O-site vacancy in a stack of orthorhombic Hf<sub>0.5</sub>Zr<sub>0.5</sub>O<sub>2</sub> between two TiN(111) contacts with O added at an areal density of 5.6 nm⁻², in o-Hf<sub>0.5</sub>Zr<sub>0.5</sub>O<sub>2</sub>, 4.0 Å from the electrode surface plane at interface 2, 2 Hf + 2 Zr site coordination, areal density 6.3×10¹³ cm⁻²
functional: HSE06
remark: one site in one model; includes a false magnetism of the electrode
number of electrons transferred from the defect to the electrode (Bader): 0.00
shortest Zr-Hf distance across the vacancy: 3.36 angstrom

interstitial N in a TiN(111)/m-HfO<sub>2</sub>(001)/TiN(111) stack, at interface 1, 1.4 Å away from the last atomic plane of the electrode, 6.3×10¹³ cm⁻²
functional: HSE06
remark: one site in one model
number of electrons transferred from the defect to the electrode (Bader): -0.78
net Bader charge of the N atom: -1.88 e